Calculated properties

cluster of 2 Nb atoms on the clean β-Si3N4(0001) surface, most stable three-dimensional or standing geometry by r2SCAN+rVV10 (remark: an atom lies within the surface; the surface is metastable, as it has a lower form) => shortest Nb-Nb distance within the cluster 2.27 Å, shortest distance to a surface N atom 2.16 Å, net Bader charge on the cluster 2.50 e, net Hirshfeld spin moment on the cluster 0.5 μB, adhesion energy against the free cluster frozen in this shape (positive if bound) 10.01 eV
a 4-atom Nb cluster on Co(0001), lowest heaped or upright form by RPBE => shortest Nb-Nb distance within the cluster 2.50 Å, shortest distance to a surface Co atom 2.43 Å, net Bader charge on the cluster 1.55 e, net Hirshfeld spin moment on the cluster 0.2 μB, adhesion energy against the free cluster frozen in this shape (positive if bound) 9.48 eV